Calculated properties

1. LiRhTiO₄ (#46), nonmagnetic calculation: DFT-r2SCAN formation energy per atom -2.28 eV per atom
2. Na2LiDyCl6 (R3): DFT-r2SCAN mean atomic volume 24.3 Å³ per atom